Sc<sub>5</sub>SiS<sub>4</sub> (110) [I4/m, No. 87], 11.6 Å film
functional: HSE06
workfunction: 2.54 eV

Sb<sub>2</sub>STe<sub>2</sub>, V<sub>S</sub>[0] defect (3-fold site) in a sheet, 40-atom cell
functional: HISS+SOC
remark: doubtful: the cells may differ in a second way, such as a distortion that only some of them made, so their differences needn't come from the stated change
theoretical maximum gap around the Fermi energy: 1.425 eV
theoretical E<sub>gap</sub> (HOMO-LUMO): 1.425 eV

TaSn<sub>2</sub>Pt<sub>2</sub>Se<sub>10</sub> [P-3m1, No. 164], Ta<sub>Sn</sub>[0] defect, 45-atom cell
functional: r2SCAN+D3(BJ)
electronic density of states near the Fermi level (within about 0.4 eV): 0.223 states/eV per atom

BaSr<sub>2</sub>TaN<sub>3</sub> [Amm2, No. 38]
functional: PET-MAD-S 1.6+D3(BJ) (machine-learned potential)
average volume per atom: 20.6 Å³ per atom